At the CCSD(T)//ωB97X-D3(BJ) level, the gas-phase dissociative electron attachment e⁻ + YCl2(NHMe) → YCl2 + NHMe⁻ (remark: not checked against measurements) shows an E_th (thermochemical, 0 K) of 3.63 eV.
At the HSE06 on r2SCAN geometries level, an H atom (of a hydroxyl; nearest O at 0.981 and 2.04 Å; its O has In at 2.15 Å (which has 5 O), In at 2.25 Å (5 O), In at 2.35 Å (4 O)) at interstitial H (charge -1; as a hydroxyl; nearest metals In at 2.5 Å, In at 2.7 Å, Zn at 2.7 Å, In at 2.8 Å and Ga at 3.0 Å) in amorphous oxide with a metal composition of In:Ga:Zn = 2:1:1 (remark: such values missed their lab check, which had only other elements; a learned potential made the glass; metals trap two of the electrons, and in HSE06 such forms are almost never as stable as charge +1; includes a lasting rearrangement of the glass) shows a quadrupolar coupling C_Q(²H) of 0.250 MHz and an electric field gradient asymmetry parameter of 0.06.
According to optB88-vdW on rev-vdW-DF2 geometries, an ordered monolayer of the thiol C4H10S (R-SH → RS* + H*, R = butyl, H* on a surface anion) on clean (-111) surface of monoclinic ZrO2 (remark: this kind of calculation missed its lab check; at one density or more, protons moved, so the layer isn't quite the equation's product) has a surface density that minimises the energy per molecule, of the two values 2.25 and 4.51 of 2.25 molecules/nm².
At the rev-vdW-DF2 on r2SCAN+rVV10 geometries level, single K atom on suspended single-layer 1T-SnS2 with one V_S in the top face (remark: the same calculation in r2SCAN+rVV10 missed its lab check) shows an E_b at the lowest-energy site, relative to the free atom (positive = bound) of 2.92 eV, a penetration transition-state energy vs. free atom of -0.55 eV, an energy at the global minimum site vs. adatom on the pristine sheet of -0.27 eV and a saddle-point energy for permeation through the sheet, relative to an adatom on the pristine sheet of 2.10 eV.
According to r2SCAN+rVV10, the reaction WCl5 → WCl4* + Cl* on a-HfO2 (6.7 OH/nm²) (1.19 nm² supercell) (remark: not checked against measurements; one patch of a glass that a learned potential made; other bonds change too) has a reaction energy to the adsorbed products, relative to the separated reactants of -3.51 eV.
According to PBEsol ΔSCF on r2SCAN+rVV10 geometries, a surface S atom (bonded to Zn, and to Mo of the adsorbate; accepting 2 H bonds from S; 0.2 Å below the adsorbate-free surface's top heavy atom) beside the adsorbed product of the step S-H* + MoO2Cl2 → S-MoO2Cl* + HCl on zinc-blende ZnS(110), with one H2S for each top Zn, a third of them split into SH and H (0.82 nm⁻² coverage) (remark: its lab check passed, but had no case like this; the surface is metastable, as it has a lower form; the product may have lower forms) has a BE(S 2p3/2) relative to E_vac of the surface prior to adsorption (single-line experimental calibration) of 166.74 eV and a S 2p3/2 BE shift from the substrate signal of 0.27 eV.
At the PBEsol ΔSCF on r2SCAN+rVV10 geometries level, an N atom (bonded to 2 H and N; donating an H bond to O) of intact adsorbed N2H4 on Ir(111), with a quarter layer of O in fcc hollows (2×2) (coverage 0.98 per nm²) shows a N 1s binding energy (referenced to the Fermi level, calibrated to one measured line) of 399.33 eV.
At the scalar-relativistic Hartree-Fock level, the isolated neutral B–Fe diatomic system (energies in the center-of-mass system, collision at zero impact parameter, lowest state found) (remark: not checked against measurements) shows a r_min at 3 eV of 1.437 Å, a r_min at 10 eV of 1.158 Å, a r_min at 30 eV of 0.918 Å, a r_min at 100 eV of 0.687 Å, a r_min at 300 eV of 0.4987 Å and a r_min at 1000 eV of 0.3132 Å.